GGA-PBE gives intermetallic Re$_2$NiSn (Ama2) a volume of 15.4 Å³ per atom.
r²SCAN predicts that ZrSiC$_2$ (P6$_3$mc) has a hole mass (harmonic mean over directions) of 0.713 m_e.
revPBE+D3(BJ) gives rock-salt AlP (Fm-3m) a bulk modulus of 117 GPa. When AlP (F-43m) is measured, the bulk modulus is 95 GPa.
DFT-LDA gives SnReO$_5$ (tin rhenium oxide) (Amm2) (remark: doubtful) a volume of 13.7 Å³ per atom.
PBE+D3(BJ) predicts that an atomically thin sheet of SnSSe (biaxial in-plane strain ε = +1.2%) has an energy relative to the unstrained cell of 2.529 meV/atom and a mean in-plane stress, positive in tension of 0.953 N/m.
MACE-MPA-0 (machine-learned potential) gives SrEuCuO$_4$ (strontium europium copper oxide) (I4mm) (remark: without LO-TO splitting) a highest zone-center phonon of 553 cm⁻¹.
GGA-PBEsol gives MgZn4S5 (R3m) a formation energy of -0.94 eV per atom.
TPSS predicts that In2GaSb2As (Cm) has a theoretical band gap of 0.00 eV.
optB88-vdW gives TaSi$_2$C$_3$ (Imm2) (+3% biaxial strain in (001), no Poisson relaxation) a density of states within about 0.2 eV of the Fermi level of 0.227 states/eV per atom.
r²SCAN gives ZrTiNb$_2$N$_4$ (zirconium titanium niobium nitride) (R3m) (-2% biaxial strain parallel to (0001)) a volume of 10.5 Å³ per atom.
r²SCAN predicts that ordered Ge$_{0.5}$Sn$_{0.5}$O$_2$ (P2$_1$/c) (+1.6% biaxial strain parallel to (001)) (remark: without LO-TO splitting) has a highest zone-center phonon of 776 cm⁻¹.
GFN1-xTB (tight binding) gives ordered Ge$_{0.875}$Si$_{0.125}$ (P3m1) (+1% biaxial strain parallel to (0001)) an energy relative to the unstrained cell of 2.097 meV/atom and a mean in-plane stress, positive in tension of 1.368 GPa.
DFT-LDA predicts that NiSbTe$_4$ (P2/m) has a density of states within about 0.2 eV of the Fermi level of 0.592 states/eV per atom.
DFT-LDA gives Na$_4$PNF$_2$ (P3m1) (at 9 GPa) a theoretical band gap of 0.00 eV.
PBE+D3(BJ) gives an atomically thin sheet of HgSbSeS$_2$ (biaxial in-plane strain ε = +3.2%) an electron affinity of 4.83 eV.
DFT-LDA gives Ca2TiNbO6 (P4/mmm) (remark: doubtful: it includes the strain energy of another functional's geometry) a formation energy of -3.32 eV per atom.